Calculated properties

When B1 magnesia is calculated with r2SCAN, the r2SCAN electronic dielectric constant is 3.00. As measured, it has an electronic permittivity of 2.95 (table mostly at 300 K).